Simulation summary

HSE06-D3(BJ)//r2SCAN+rVV10 predicts that the reaction N-H* + GaMe3 → N-GaMe2* + CH4 (first ligand exchange) on dimerized silicon (100)-(2×1) whose dimers each carry one hydrogen atom and one NH2 group, the latter always on the same side of the row (1.18 nm² cell) (remark: its k-points omit Γ, so the gap may be too wide) has a lowest unoccupied level of the slab (after the step, with any gaseous product gone, relative to vacuum) of -3.16 eV.